In the lab, NiS (NiAs type, P63/mmc) shows a bulk modulus of 156 GPa (isothermal, powder XRD). PBE predicts that NiS (space group Fm-3m) has a bulk modulus of 133 GPa.

r²SCAN+rVV10 gives zinc-blende BeS a volume of 14.4 Å³ per atom.

PBE+D3 gives HgGa2S4 (space group Ama2) (remark: doubtful: it includes the strain energy of another functional's geometry) a formation energy of -0.59 eV per atom.

PET-OMAD-S (machine-learned potential) predicts that In2AlSb3 (space group P3m1) has a shear modulus (Hill average) of 23.72 GPa, a Young's modulus (Hill average) of 60.69 GPa, an elastic constant C11 of 81.52 GPa, an elastic constant C12 of 29.10 GPa, an elastic constant C13 of 25.93 GPa and an elastic constant C33 of 87.76 GPa.

HSE06@PBE gives Sr2SnS4 (space group Ama2) (-1% uniaxial strain along [100]) a calculated band gap of 3.56 eV.

PBE predicts that Ga3NAs2 (space group I-4m2) (remark: doubtful) has an elastic constant C44 of 55.51 GPa, a Poisson's ratio (Hill average) of 0.259, a Vickers hardness (empirical estimate) of 6.924 GPa, a longitudinal speed of sound in a polycrystal of 5.113 km/s, a transverse speed of sound in a polycrystal of 2.918 km/s and an elastic Debye temperature of 360.7 K.

optB88-vdW gives NbSe2 (space group P63/mmc) (at 2 GPa) a density of states within about 0.2 eV of the Fermi level of 0.848 states/eV per atom.

EAM (force field) predicts that TiW4 (space group C2/m) (uniaxial strain ∥ [010]: -2.25%, transverse dimensions constant) has an energy relative to the unstrained cell of 11.35 meV/atom and a uniaxial stress, positive in tension of -10.15 GPa.

PBE gives Co2PtPd (space group Pmmm) a lattice constant a of 2.679 Å, a lattice constant b of 3.732 Å, a lattice constant c of 5.364 Å, a density of 12.99 g/cm³ and a mean distance to the nearest neighbour of 2.651 Å.

PBE gives Al3RhN (space group Pm-3m) (remark: without LO-TO splitting) a highest zone-center phonon frequency of 573 cm⁻¹.

HSE06 gives ScGe2SbTe5 (space group P3m1) a calculated band gap of 0.62 eV.

PBE gives ZrMoN2 (space group R-3m) a density of states within about 0.2 eV of the Fermi level of 0.545 states/eV per atom and a mean Fermi velocity of 4.754 10⁵ m/s.

LDA gives InGe2SbTe5 (space group P3m1) (remark: doubtful: it includes the strain energy of another functional's geometry) a formation energy of -0.13 eV per atom.

SevenNet-l3i5 (machine-learned potential) predicts that RbC8 (space group P6/mmm) (-2% uniaxial strain parallel to [0001]) has an energy relative to the unstrained cell of 0.577 meV/atom and a uniaxial stress, positive in tension of -0.656 GPa.

LDA predicts that RbTiSSe (space group Pmm2) has a formation energy of -1.06 eV per atom.

PBEsol predicts that a two-dimensional structure of Cr3Te4 has a formation energy of 0.03 eV per atom.